## Ga3ZnBa4 (space group Pmm2)
r2SCAN results
log moment slope with log volume: 3.82
hydrostatic bulk modulus: 24.9 GPa